Simulation summary

HSE predicts that In3P2As (No. 115) has a theoretical widest gap near the Fermi level of 0.994 eV and a theoretical gap between filled and empty levels of 0.994 eV.
OFR2 predicts that Sn2HfS6 (No. 162) has a theoretical smallest direct gap of 1.026 eV.